compound & case & theory & remark & result \\
\hline
the gas-phase protolysis TaCl5 + CH3SH → Ta(CH3S)Cl4 + HCl & - & PBE0-D3(BJ)//ωB97X-D3(BJ) & the same calculation in ωB97M-V missed its lab check on transition metals' reaction enthalpies & enthalpy of reaction at 298 K 15.9 kJ/mol \\
clean Mo(110) & band of the wag of CH2 bonded to C and Ru (the lower in wavenumber of 2 such; one mode per cell) at the reacting site after the step Ru(dmbd)(CO)3 → Ru(dmbd)(CO)2* + CO* (dmbd = 2,3-dimethylbutadiene), 1.1 nm² per periodic cell & r2SCAN+rVV10 & not checked against measurements; the product may have lower forms & IR intensity per cell with the field normal to the surface 0.0 km/mol \\
clean Cu(100) & C atom (in C5H5Mg; bonded to H, 2 C and Mg; one of 5 alike) of reacted MgCp2 (split into C5H5Mg (on Cu) and C5H5 (on Cu)), coverage 0.99 × 10¹⁴ cm⁻² & r2SCAN ΔSCF on r2SCAN+rVV10 geometries & not checked against measurements; other products may be lower & initial-state part of the C 1s shift (relative to C bonded to H, 2 C and Mg in gaseous MgCp2, after adding the adsorbate-free surface's work function) 0.69 eV \\
a free-standing (001) film of 6 cation layers cut from monoclinic (P21/c) ZrO2 & 2×1 cell, bare, doped with 2 In for Zr and 1 O vacancy per 54 Å² cell, dopants in the outermost cation layer & r2SCAN+rVV10 & not checked against measurements & average bond-vector distortion on doping, cation layer 1 counted from the dopant side 0.49 angstrom; average bond-vector distortion on doping, cation layer 2 counted from the dopant side 0.22 angstrom; average bond-vector distortion on doping, cation layer 3 counted from the dopant side 0.07 angstrom; average bond-vector distortion on doping, cation layer 4 counted from the dopant side 0.03 angstrom; average bond-vector distortion on doping, cation layer 5 counted from the dopant side 0.02 angstrom; average bond-vector distortion on doping, cation layer 6 counted from the dopant side 0.02 angstrom \\